Computed values

With PET-MAD-S 1.6 (machine-learned potential), we obtain for Rh4Pt5 (I4/mmm) a heat of formation of -0.07 eV per atom.
With vdW-DF2, we obtain for a sheet of NbTe6Zr2 (C2/m) (1 layer) a heat of formation of -0.60 eV per atom.
With PET-OMat-S (machine-learned potential), we obtain for As3Bi2La8SbTe2 (P-1) a heat of formation of -1.40 eV per atom.
With r2SCAN, we obtain for CuIn2PSe2 (I-4m2) a heat of formation of -0.49 eV per atom.
Calculations on FeCo4 (R-3m) with BEEF-vdW (remark: doubtful: it includes the strain energy of another functional's geometry) yield a heat of formation of 0.04 eV per atom.
Calculations on magnesium tantalate (C2/m) with WC (remark: doubtful: it includes the strain energy of another functional's geometry) yield a heat of formation of -2.83 eV per atom.
With PBEsol, we obtain for Al2Ga2Mg (I4/mmm) a heat of formation of -0.04 eV per atom.
Calculations on NbSi6W2 (I4/mmm) with PET-OMat-S (machine-learned potential) yield a heat of formation of -0.37 eV per atom.
With PET-OMat-S (machine-learned potential), we obtain for Ag4CdGe2S7 (Cc) a heat of formation of -0.30 eV per atom.
Calculations on ordered MoS0.5Te1.5 (Pmn21) with HSE06 (remark: doubtful: it includes the strain energy of another functional's geometry) yield a heat of formation of -0.46 eV per atom.
Calculations on MnNi3 (I4/mmm) with BEEF-vdW (remark: not the ground state; doubtful: it includes the strain energy of another functional's geometry) yield a heat of formation of -0.04 eV per atom.
Calculations on AuSnSb (P213) with r2SCAN+SOC (remark: doubtful: it includes the strain energy of another functional's geometry) yield a heat of formation of -0.12 eV per atom.
With HSE06, we obtain for FeNV3 (Cmcm) a heat of formation of -0.38 eV per atom.
Calculations on Y2ZrZn3 (P-3m1) with HSE06 (remark: doubtful: it includes the strain energy of another functional's geometry) yield a heat of formation of -0.30 eV per atom.
Calculations on ordered Mg0.5Zn1.5MnSe3 (P-62m) with r2SCAN yield a heat of formation of -0.82 eV per atom.
Calculations on Li3Hg2In3Se3S5 (P1) with vdW-DF2 yield a heat of formation of -0.97 eV per atom.